First-principles data

Crystal  Symmetry  System  Theory  Calculated VBM–CBM gap [eV]
BiLiO₂  C2/c, #15  -  DFT-PBEsol  1.5
Mg₃SeO₂  Cmc2₁, #36  -  hybrid DFT (HSE06)  3.6
Zn₅MgTeSSe₄  Cm, #8  -  r2SCAN0  2.9
AlCo₃W₂  Cmmm, #65  under biaxial strain of -2.4% in the (001) plane  TM  0.0